Simulation summary

fcc Cu(001) / Al-terminated L12 Al3Sc(001) junction, listed from the bottom up, matched at 13:5 surface cells, strained by up to 0.1%, each crystal's close-packed rows turned from the last one's by 15° by RPBE (remark: the same calculation in r2SCAN missed its lab check; an idealized interface) → adhesion work of Al3Sc atop Cu 2.19 J m⁻²
coincidence interface of Mo(110) with β-Si3N4(0001), matched at 15:2 surface cells, rotated by 19.5°, Si3N4 strained by 3.6% and 1.5% by r2SCAN+rVV10 (remark: the same calculation in r2SCAN missed its lab check; an idealized interface; the partner is strained, as a thick film wouldn't be; a lower structure may exist) → work of adhesion 3.68 J m⁻², work of separation along the original interface plane, each face keeping its interfacial atoms 3.82 J m⁻²
coincidence interface of Cu(111) with Ta-terminated WC-type TaN(0001), matched at 4:3 surface cells, rotated by 30°, TaN strained by -0.6% and -0.6% by RPBE (remark: the same calculation in r2SCAN missed its lab check; an idealized interface) → work of adhesion 3.15 J m⁻²
fcc Cu(111) / Lu-terminated CrB-type LuSi(010) junction, listed from the bottom up, matched at 6:2 surface cells, strained by up to 3%, close-packed rows parallel by r2SCAN (remark: this method missed its lab check; an idealized interface) → adhesion work of LuSi atop Cu 2.26 J m⁻²